- amorphous InGaZnO4 of low density (4.75 g/cm³), O atom (neighbours Ga at 1.85 Å (which has 4 O), In at 2.10 Å (6 O), In at 2.18 Å (3 O); 3.72 Å from the defect) at an O vacancy holding one H (charge 0; as H on metal; the missing O was bonded to 1 In, 1 Ga and 1 Zn; nearest metals In at 2.1 Å, Zn at 2.1 Å, Ga at 3.0 Å, Ga at 3.5 Å and Zn at 3.7 Å): DFT-r2SCAN (remark: a learned potential made the glass; this form is never the stable one in HSE06) integrated s spin density within the atom's PAW sphere 0.008 electrons, atomic p spin population (PAW sphere) 0.052 electrons
- one Se atom on suspended monolayer hexagonal BN with a 21.8° tilt boundary composed of pentagon and heptagon rings that has N–N bonds, the relaxed defect's two sides differ, and one is called the upper: r²SCAN+rVV10 (remark: barely checked against measurements) binding energy at the most stable site (relative to the free atom, positive if bound) 1.38 eV, ΔE_trap at the deepest site (relative to a pristine-sheet adatom, negative if trapped) -0.94 eV
- an extra Pd atom in amorphous Ta40W35Si25, relaxed from the largest voids, mean over sites: PBEsol on r²SCAN geometries (remark: the same calculation in r2SCAN missed its lab check; a learned potential made the glass; other atoms move most in some hops; the glass settled further at some sites; single hops understate the barrier to diffusion) smallest single-jump activation barrier 1.34 eV, dissolution energy at the saddle point of the lowest-barrier hop, relative to bulk Pd 1.37 eV
- orthorhombic HfO₂ in Pca2₁, scandium on the hafnium site next to nitrogen on the oxygen site, charge +1, spin 1/2, on the O site with 3 Hf at a mean 2.10 Å, about C1 symmetry, nucleus: Hf with 7 O at 2.05 to 2.41 Å, 3.22 Å from the atom with the most spin: DD-PBE0 on HSE06 geometries (remark: the electron may be partly the host's own) site spin magnetisation (Voronoi-cell integration) 0.008 electrons